{"compound": "CdNa2SnTe4", "space_group": "#121", "system": "(1 0 0) face, 12.3 Å film", "method": "HSE06@PBE", "theoretical band-gap energy [eV]": 1.38}
{"compound": "Hf5GaSn3", "space_group": "P63/mcm", "system": "Sc substituting for Hf (8-fold site), 1 in 20", "method": "GGA-PBEsol", "cell parameter a [Å]": 8.541, "c lattice constant [Å]": 5.761, "average of the 8 shortest interatomic distances from the doping site [Å]": 2.977, "relative change in volume per atom [%]": 0.179}
{"compound": "BaAgAs", "space_group": "P63/mmc", "system": "(11-20) surface, 4.6 Å film", "method": "r²SCAN", "E_surf [J m-2]": 0.73}
{"compound": "Cd2IP", "space_group": "#160", "system": "(11-20) face, 4.3 Å film", "method": "LDA", "remark": "doubtful: it includes the strain energy of another functional's geometry", "E_surf [J m-2]": 0.37}